Computed values

Within B3LYP-D4/C-PCM, the second transition state in the aqueous cleavage of the Zn-O bond of Zn(OH)(H2O)2-OZn(OH)(H2O)2 (a cluster model of an oxide of In, Ga, Zn or Sn, such as IGZO or ITO) by NH2OH (by its O) (3 further explicit waters, etchant at 1 mol/L, a path on which the metal first binds the new group; at this point: Zn-O breaks) is found to have a r(Zn–O_leaving) of 2.904 Å and a magnitude of the unstable-mode frequency of 83 cm⁻¹.